Ag3Mn3VSe8 (silver manganese vanadium selenide) (R-3m) by r²SCAN -> magnetic moment per atom 0.9 Bohr magnetons per atom
ZrRu3B2 (zirconium ruthenium boride) (P6/mmm) by r²SCAN -> mean net atomic charge of Zr from Bader analysis 1.62 e, mean net atomic charge of Ru from Bader analysis -0.38 e, mean net atomic charge of B from Bader analysis -0.24 e
ordered NiGa0.25Al0.75 (R3) by r²SCAN -> incompressibility 170 GPa
Sr3Al2Si2 (strontium aluminum silicide) (Immm) by r²SCAN -> DOS(EF) 0.27 per eV per atom
C7H13Cl2N3OPt (P-1) by r2SCAN+rVV10 -> average volume per atom 10 Å³/atom
Sr2MnTeO6 (I4/m) by r2SCAN+U -> Vzz at the Sr nucleus -5.08 ×10²¹ V/m², electric field gradient asymmetry η at the strontium nucleus 0.00, Sr quadrupolar coupling constant CQ (absolute value) 37.4 MHz, highest nuclear quadrupole resonance frequency of strontium 6.24 MHz, Vzz at the Mn nucleus 0.73 ×10²¹ V/m², electric field gradient asymmetry η at the manganese nucleus 0.00
La2IrAgGe4 (lanthanum iridium silver germanide) (Amm2) by r²SCAN -> colour parameter L* 75, CIELAB a* 1, b* (CIELAB color) 2, C* (CIELAB color) 2
HgSnBi2 (R-3m) by r2SCAN+rVV10 -> second-order elastic constant C11 78.9 GPa, second-order elastic constant C12 37.1 GPa, second-order elastic constant C13 49.4 GPa, second-order elastic constant C33 63.0 GPa, second-order elastic constant C44 35.2 GPa, second-order elastic constant C14 18.9 GPa